DFT results

Within r²SCAN+rVV10, the reaction Zr-O-H* + InMe3 → Zr-O-InMe2* + CH4 (next cycle's ligand exchange; following O-H* + ZrCl4 → O-ZrCl3* + HCl and then O-ZrCl3* + H2O → O-ZrCl2(OH)* + HCl and then O-ZrCl2(OH)* + H2O → O-ZrCl(OH)2* + HCl and then O-ZrCl(OH)2* + H2O → O-Zr(OH)3* + HCl; the grafted Zr is bonded to one O and one OH of the surface) on α-cristobalite SiO2(101) with 4.9 single silanols per nm² (1.63 nm² cell) (remark: other bonds change too) is found to have a d_In–O (newly formed bond, final state) of 2.33 Å.
The band of the Hf-O stretch of OH bonded to two Hf (mixed with the bend of OH bonded to two Hf; 2 modes per cell) at the reacting site after the step O-H* + TaCl5 → O-TaCl4* + HCl on hydroxylated monoclinic HfO$_2$($\bar{1}$11) slab carrying 2.3 bridging and 2.3 terminal OH groups per square nanometer (1.3 nm² supercell) was studied in rev-vdW-DF2 (remark: the product may have lower forms), where its d$_{avg}$ of the bonds involved in the stretching mode equals 2.103 Å.